the aqueous cleavage of the Si-O bond of Si(OH)3-OAl(OH)3⁻ (a cluster model of a silicate of Al) by acid hydrolysis with H3O⁺, 3 further explicit waters, etchant at 1 mol/L, associative path | ωB97M-V/SMD//B3LYP-D4 (remark: this method missed its lab check; the metal has fewer neighbors than in many solids, so may react far more easily than its film; the metal may hold too few waters; forms with a further bridge, which can be much lower, were left out) | ZPE contribution to ΔG‡ at 25 °C -6.7 kJ/mol